Q: What does r2SCAN-D4/SMD//B3LYP-D4 with no outer waters give for the aqueous equilibrium [Cd(C6H4O2)(H2O)3] + C6H4O2²⁻ ⇌ [Cd(C6H4O2)2(H2O)2]²⁻ + H2O (ligand, in any protonation state: catecholate) (remark: the same calculation in ωB97M-V/SMD missed its lab check; the method's mean absolute error on like measurements is 10.1 log units)?
A: The log K for binding at 25 °C is 15.1.

Task: estimate the HSE result for Cu on Si's site near the interface of pseudomorphic Si0.75Ge0.25 on Si(001) (2.0 Å into the Si0.75Ge0.25 from interface 1, at a site bonded to 4 Si, Fermi level at the VBM of Si0.75Ge0.25, against fcc Cu and Si) (remark: one site in one model; a hybrid's energy for a metal is a doubtful reference; not checked against measurements).
Answer: formation energy of the +1 charge state 2.69 eV, formation energy of the 0 charge state 2.63 eV, formation energy of the -1 charge state 2.85 eV, formation energy of the -2 charge state 3.57 eV and formation energy of the -3 charge state 4.65 eV

Q: What does r²SCAN give for an O atom (bonded to 2 Ga and 1 Zn; 2.56 Å from the defect) at an O vacancy holding one H (charge -1; as H on metal; the missing O was bonded to 2 In, 1 Ga and 1 Zn; nearest metals In at 1.7 Å, Ga at 2.0 Å, In at 2.4 Å, Zn at 2.7 Å and Zn at 3.4 Å) in underdense amorphous InGaZnO$_4$ of density 4.75 g/cm³ (remark: such values missed their lab check; a learned potential made the glass; it may ionize in a larger cell; metals trap two of the electrons, and in HSE06 such forms are almost never as stable as charge +1)?
A: The C_Q(¹⁷O) is 4.09 MHz and the η$_Q$ is 0.59.

Q: What does r2SCAN+rVV10 give for adsorbed N atom on the bare (111) surface of gold (θ = 0.86 nm⁻²) (remark: this method missed its lab check; the real surface's reconstruction is left out)?
A: The adsorption energy, negative when adsorption is favourable is -2.36 eV and the adsorption energy with respect to 1/2 N$_2$(g) is 2.44 eV.

Q: What does ωB97X-D3(BJ) give for the product complex for the gas-phase ligand-exchange reaction Ga(CH$_3$)$_2$F + Al(CH$_3$)$_3$ → Ga(CH$_3$)$_3$ + Al(CH$_3$)$_2$F (spin singlet)?
A: The Ga–F distance (bond broken in the reaction) is 2.02 angstrom, the Mayer bond order for the gallium–fluorine bond that undergoes cleavage in the reaction is 0.36, the Al–C distance (bond broken in the reaction) is 2.18 angstrom, the Mayer bond order for the aluminum–carbon bond that undergoes cleavage in the reaction is 0.54, the r_Ga–C (bond formed during the reaction) is 2.14 angstrom and the Ga-C MBO (bond formed on reaction) is 0.61.

Task: estimate the r2SCAN+rVV10 result for Hf$_{0.5}$Zr$_{0.5}$O$_2$ in space group Pca2₁ (No. 29) ((101) film with ε$_{xx}$ = ε$_{yy}$ = +1% in the film plane, one Hf$_{16}$Zr$_{16}$O$_{64}$ SQS supercell, all polar units switched together via the tetragonal phase) (remark: not checked against measurements).
Answer: polarization reversal barrier 56.0 meV per formula unit, half the switched polarization along c 51.3 μC/cm² and spontaneous polarization along the film normal 36.6 μC/cm²

Task: estimate the r2SCAN+rVV10 result for the ligand transfer F* + Si(CH3)3(NMe2) → NMe2* + SiF(CH3)3, which hands NMe2 to a top Hf atom (originally bonded to 6 F) on HfF$_4$ surface with (100) orientation (lateral cell area of 1.52 nm²) (remark: this method missed its lab check on barriers; a lower path may exist).
Answer: E(TS) − E(adsorbed state) 1.46 eV, ΔE$_{TS}$ (relative to the separated reactants) -0.40 eV, reverse barrier from the adsorbed products 0.83 eV and E$_a$,overall (largest rise from any state to a later one, incl. desorption) 1.48 eV

Task: estimate the ωB97M-V/C-PCM//B3LYP-D4 result for the reaction of the SnO$_2$ model cluster Sn(OH)$_3$-OSn(OH)$_3$ with HF$_2$⁻ and NH$_4$⁺ in water that breaks the Sn–O bond (with 3 extra waters treated explicitly, 1 mol L⁻¹ preassembled etchant, metal first coordinates the incoming group) (remark: this method missed its lab check; the metal has fewer neighbors than in many solids, so may react far more easily than its film; the metal may hold too few waters; ωB97M-V's barriers on metals are below measured ones; forms with a further bridge, which can be much lower, were left out).
Answer: effective activation Gibbs energy at 25 °C (maximum rise above the lowest preceding minimum, reactants included) 49.0 kJ/mol and log₁₀(k$_{TST}$/s⁻¹) per bond (25 °C, [preassociated etchant] = 1 M) 4.2

Q: What does DD-PBE0 on HSE06 geometries give for the $\mathrm{Fe_{Ga}}$-$\mathrm{C_{O}}$ associate in beta-Ga$_2$O$_3$ (charge +1, spin 2, on the Ga site with 6 O at a mean 2.00 Å and the O site with 3 Ga at a mean 1.87 Å, about Cs symmetry, nucleus: Ga with 6 O at 1.93 to 2.08 Å, 3.08 Å from the atom with the most spin, mean of 2 alike) (remark: may be spin-contaminated; the isotropic part lacks core polarization)?
A: The Fermi contact term for ⁶⁹Ga is 5.23 MHz and the anisotropic part (A∥ − a$_{iso}$)/2 of the ⁶⁹Ga hyperfine interaction is 0.83 MHz.

Q: What does RPBE on rescaled rev-vdW-DF2 geometries give for the atomic Cl adsorbate on the W(100) slab (chlorine coverage of 1.2 nm⁻², most stable position) (remark: the same calculation in rev-vdW-DF2 missed its lab check on pure metals)?
A: The Cl adsorption energy, reference gaseous HCl minus one-half H$_2$, negative = exothermic is -1.97 eV.

Q: What does r2SCAN on r2SCAN+rVV10 geometries give for one Kr atom in LaAlO$_3$ in non-crystalline form (at the bottleneck of one simulation cell, centered 1.93 Å from the nearest atom of the unperturbed glass, shortest guest–host contact Kr···O 2.66 Å) (remark: not checked against measurements; a learned potential made the glass; bonds of the glass change)?
A: The energy barrier for permeation from the gas phase to the highest saddle point on the most favourable path through the glass is 3.55 eV and the overall diffusion barrier along the optimal minimum-energy path (MEP) through the glass, referenced to the lowest-energy site is 1.94 eV.

Q: What does HSE give for interstitial In near the a-HfO$_2$/a-In$_3$GaZn$_2$O$_8$ interface (5.3 Å into the amorphous HfO2 from interface 1, bonded to 6 O at charge +3, bonded to 1 Hf + 4 O at charge +1) (remark: one site in one model; the defect moves or rebonds away from this site)?
A: The net spin moment, q = +1 is 0.00 Bohr magnetons, the nearest-neighbor distance of the In atom, to O, charge state +1 is 2.136 angstrom and the intrinsic atomic orbital (IAO) partial charge of In in charge state +1 is 0.43 e.

Task: estimate the HSE06 on r2SCAN geometries result for an In atom (bonded to 6 O; 3.88 Å from the defect) at an O vacancy (charge 0; the missing O was bonded to 3 In and 1 Ga; nearest metals In at 1.6 Å, In at 2.0 Å, Ga at 2.4 Å, In at 2.4 Å and In at 3.7 Å) in amorphous oxide of In and Ga in the atomic ratio 1:1 (remark: such values missed their lab check, which had only other elements; a learned potential made the glass).
Answer: ¹¹⁵In quadrupole coupling C_Q (eQV_zz/h) -82 MHz

Q: What does r2SCAN+rVV10 give for the reaction N2H4(g) → NH2* + NH2* (dissociative adsorption; NH2 goes to the Al atom and NH2 to the N atom) at two top atoms that face each other across a trough (bare Al and bare N) on clean (10$\bar{1}$0) AlN (periodic cell with a 1.23 nm² cross section) (remark: not checked against measurements)?
A: The ΔE$_{ads}$ of the pre-reaction complex (negative when bound) is -2.77 eV and the energy of reaction from isolated reactants to product is -2.27 eV.

Q: What does PBEsol ΔSCF on r2SCAN+rVV10 geometries give for a C atom (bonded to 2 H, N and C; C-N 1.49 Å, C-C 1.52 Å; one of 2 alike) of intact adsorbed SiH2(NEt2)2 on Ru(0001), with a quarter layer of O in hcp hollows (2×2) (coverage 0.57 per nm²) (remark: its lab check passed, but had no case like this; partly dissociated, with a bond stretched by over 18%; at best metastable, as a reacted form is lower; a bond of the surface opens)?
A: The binding energy of the C 1s photoemission line (zero at the Fermi level, calibrated using one measured line) is 285.79 eV.

Q: What does harmonic transition-state theory on RPBE//rev-vdW-DF2 give for the reaction Al(MeCp)I* → Al(MeCp)* + I* on Al-terminated D023-ZrAl3(110) (remark: no saddle was found on the path)?
A: The log10 of the site-normalized backward rate constant in s⁻¹ at unit coverages, 300 °C is 9.6.

Q: What does B3LYP-D4/C-PCM with no outer waters give for [FeCl$_2$(OH)(H$_2$O)$_2$]⁻(aq) (trigonal bipyramidal, quintet)?
A: The d(O–H) of the most positively charged hydrogen is 0.971 angstrom, the zero-point energy is 160.4 kJ/mol and the coordination number of the Fe center is 5.

Task: estimate the HSE06-D3(BJ)//r2SCAN+rVV10 result for the reaction In(dmae)* + F* + Hdmae(g) → In(dmae)2* + HF(g) (dmae = 2-dimethylaminoethoxide) at a top In atom (originally bonded to 3 O and 3 F) on fluorinated (111) surface of cubic bixbyite In$_2$O$_3$, 3.4 F atoms/nm² (lateral cell area of 1.78 nm²) (remark: not checked against measurements; a state may be metastable; crowded by its periodic images).
Answer: ligand uptake energy (negative = exothermic) -0.28 eV

Q: What does HSE give for N on O's site next to a vacancy of O in ZrSiO4 in I41/amd (charge +2, spin 1/2, about Cs symmetry, nucleus: O with 1 Si at 1.63 Å and 2 Zr at 2.15 to 2.29 Å, 2.89 Å from the atom with the most spin, mean of 2 alike)?
A: The ¹⁷O A$_{iso}$ is -1.71 MHz, the ¹⁷O dipolar hyperfine coupling T (A∥ = a$_{iso}$ + 2T) is -2.11 MHz, the e²qQ/h for ¹⁷O is -3.06 MHz, the quadrupolar asymmetry parameter η$_Q$ is 0.74, the net spin within the atom's Voronoi cell is 0.010 electrons and the net p-electron spin within the atom's projector augmented-wave sphere is 0.009 electrons.

Task: estimate the PBEsol on HSE06 geometries result for the $\mathrm{Mg_{Al}}$-$\mathrm{La_{Al}}$ associate in alpha-Al$_2$O$_3$ in R$\bar{3}$c, No. 167 (charge 0, spin 1/2, about C1 symmetry, nucleus: Al with 6 O at 1.85 to 1.97 Å, 1.86 Å from the atom with the most spin).
Answer: ²⁷Al quadrupolar coupling constant 2.37 MHz and net spin within the atom's Voronoi cell -0.003 electrons

Q: What does r2SCAN + T-matrix and Boltzmann transport give for the point defect $\mathrm{Al_{i}}$ in wurtzite ZnO in P6$_3$mc, No. 186 (charge state +3, free-carrier scattering neglected, directionally averaged) (remark: this method missed its lab check on dopants that give free carriers; the defect's scattering is probably a little low; rough, as an atom is too loosely held to be harmonic; its structure depends on the supercell's size)?
A: The lattice thermal conductivity at 300 K for a defect concentration of 1 × 10¹⁷ cm⁻³ is 47.9 W/(m·K), the κ$_{ph}$ (T = 300 K, n$_{def}$ = 1 × 10¹⁸ cm⁻³) is 46.6 W/(m·K), the κ$_L$ at 300 K with 1 × 10¹⁹ defects/cm³ is 38.7 W/(m·K), the lattice thermal conductivity at 300 K for a defect concentration of 1 × 10²⁰ cm⁻³ is 19.6 W/(m·K) and the κ$_{ph}$ (T = 300 K, n$_{def}$ = 1 × 10²¹ cm⁻³) is 6.44 W/(m·K).

Task: estimate the LAK on r2SCAN geometries result for an In atom (bonded to 5 O; 3.43 Å from the defect) at an O vacancy holding two H (charge 0; as two H on metals; the missing O was bonded to 2 In and 2 Zn; nearest metals In at 2.1 Å, Zn at 2.3 Å, In at 2.4 Å, Zn at 2.6 Å and Zn at 3.7 Å) in amorphous 5:1:3 indium-gallium-zinc oxide (remark: such values missed their lab check, which had only other elements; a learned potential made the glass; the sign means little, as η is near 1).
Answer: ¹¹⁵In quadrupole coupling C_Q (eQV_zz/h) -178 MHz

Task: estimate the ωB97M-V//ωB97X-D3(BJ) result for the gas-phase oxidative addition RhH(CO)3 + GeH4 → RhH2(GeH3)(CO)3 (remark: this method missed its lab check on transition metals' reaction enthalpies).
Answer: ΔH$_r$(T = 298 K) -62.8 kJ/mol, reaction Gibbs energy Δ$_r$G at 100 °C and 1 bar -7.7 kJ/mol, reaction Gibbs energy Δ$_r$G at 200 °C and 1 bar 7.6 kJ/mol, reaction Gibbs energy Δ$_r$G at 300 °C and 1 bar 22.9 kJ/mol and reaction Gibbs energy Δ$_r$G at 400 °C and 1 bar 38.1 kJ/mol

Task: estimate the rev-vdW-DF2 result for an ordered monolayer of the alcohol C8H18O (R-OH → RO* + ½ H2, R = octyl) on pristine Ir(111) (coverage 3.93 molecules nm⁻², 1 per surface cell) (remark: not checked against measurements).
Answer: substrate workfunction (WF) before SAM deposition 5.78 eV